Simulation summary

Calculations on LaYMgO$_4$ [Pbcm] with r2SCAN yield a net spin moment of 0.00 μ_B/atom.
Calculations on SbCNS3F6 [P-1] with r2SCAN+rVV10 (remark: the magnetic order is undecided) yield a net spin moment of 0.08 μ_B/atom.
Calculations on TiTa$_2$VCr$_5$ [Imm2] with r2SCAN yield a net spin moment of 0.00 μ_B/atom.
With r2SCAN+U, we obtain for Ti$_2$VO$_4$ [P1] a net spin moment of 0.24 μ_B/atom.
Calculations on CrNbRuSe$_6$ [Cm] with r2SCAN+rVV10 (remark: the magnetic order is undecided) yield a net spin moment of 0.00 μ_B/atom.
With HSE06+D3, we obtain for TiW$_2$O$_7$ [P$\bar{1}$] a net spin moment of 0.00 μ_B/atom.
Calculations on Bi$_2$WO$_7$ [P$\bar{1}$] with r2SCAN+rVV10 yield a net spin moment of 0.00 μ_B/atom.
Calculations on Hf$_2$C [R$\bar{3}$m] with r2SCAN yield a net spin moment of 0.00 μ_B/atom.
Calculations on ScCr3As3 [R3m] with r2SCAN+rVV10 yield a net spin moment of 0.44 μ_B/atom.
With r2SCAN+rVV10, we obtain for Ti3As4 [C2/m] (remark: the magnetic order is undecided) a net spin moment of 0.00 μ_B/atom.
Calculations on SrCrO$_2$ [P4/mmm] with r2SCAN+U yield a net spin moment of 0.00 μ_B/atom.
Calculations on Al$_2$ZrN$_3$ [Cmc2$_1$] with r2SCAN yield a net spin moment of 0.00 μ_B/atom.